Computed values

Formula  Symmetry  Theory  Result
NaIrPbH6  F-43m, #216  r²SCAN shifted to the HSE06 gap  refractive index at long wavelengths 2.28; electronic permittivity 5.19; refractive index at 589 nm 2.38; Abbe number 17; onset of direct absorption at 1 per μm 3.07 eV; theoretical onset above band gap 0.13 eV
HfTe5  Cm  r²SCAN shifted to the HSE06 gap+SOC  refractive index at long wavelengths 4.97; electronic permittivity 24.7; refractive index at 589 nm 3.45; birefringence at long wavelengths 2.671; birefringence at 589 nm 0.379; onset of direct absorption at 1 per μm 0.62 eV